{"formula": "Cu segregated at the Σ7 (321)[-111] symmetric tilt grain boundary in fcc Al", "case": "one solute atom per 1.19 nm²", "xc": "r²SCAN", "remark": "not checked against measurements", "ΔE_seg,FS from substitutional bulk Al, minimum-energy site on either fracture surface, negative if bound [eV]": -0.14}